Formula & Symmetry & Theory & Result \\
\hline
Na3Mg3Hf6Ta2N14 & R3 & GGA-PBEsol & magnetization M 0.00 μB per atom \\
Hf$_{2}$GeO$_{6}$ & C2/c, #15 & PET-MAD, harmonic, on a structure that the potential relaxed and DFT didn't & lowest Γ-point optical phonon frequency from a machine-learned potential (negative if imaginary) 75 cm-1; MLIP highest zone-center phonon frequency without the non-analytical correction 808 cm-1; minimum phonon frequency over cell-doubling q-points with a machine-learned interatomic potential (negative values denote imaginary frequencies) 50 cm-1; wavenumber of the largest imaginary mode from a machine-learned force field (written as negative, 0 if absent) 0 cm-1; highest phonon wavenumber calculated with a machine-learning force field 854 cm-1; MLIP-predicted mean phonon wavenumber 396 cm-1 \\